formula, symmetry, functional, average interband contribution to Im(ε) in the 800–2500 nm range
ErOsB4, Pbam, DFT-r2SCAN, 20
Ca3Pd2Bi3, Cmcm, r2SCAN+rVV10, 17